First-principles data

LiOsBe$_3$Si [R3m]
functional: r²SCAN
electrical resistivity at 300 K: 35.9 uOhm cm

LiPt$_2$Al [I4/mmm]
functional: PBEsol
electrical resistivity due to phonon scattering at 300 K along the least resistive direction: 2.32 uOhm cm
resistivity anisotropy ρ$_{max}$/ρ$_{min}$: 1.31
phonon-limited electrical resistivity at 77 K from the Ziman formula: 0.47 uOhm cm
phonon-limited TCR at 300 K: 0.37 % per K
Drude relaxation time at 300 K: 34.7 fs
unscreened plasma energy ħω_p calculated with the PBEsol functional: 7.17 eV

ScNbOs$_2$ [Fm$\bar{3}$m], wavelength: 633, thickness: 10
functional: r2SCAN, for the best-conducting or the mean polarisation
first plasmon energy E$_p$ (best-conducting or mean polarisation): 14.32 eV

Hf$_2$Os$_3$Al$_9$ [Cmcm]
functional: a learned potential, Reuss's bound at 300 K, on a structure that the potential relaxed and DFT didn't
MLIP-predicted bulk modulus (Reuss average) at 300 K: 150 GPa

LaRePdH$_9$ [P$\bar{6}$m2]
functional: PBEsol
theoretical density: 7.78 g/cm^3
total density of states (TDOS) at E$_F$: 0.30 per eV per atom

Sr$_2$MgTeO$_6$ [R$\bar{3}$]
functional: r²SCAN
net magnetic moment μ: 0.00 Bohr magnetons per atom

Hg3Ge3Si5O17 [P1]
functional: HSE06
calculated E$_{gap}$: 2.12 eV

Li2TlYO4 [I-4m2]
functional: r²SCAN
net magnetic moment μ: 0.00 Bohr magnetons per atom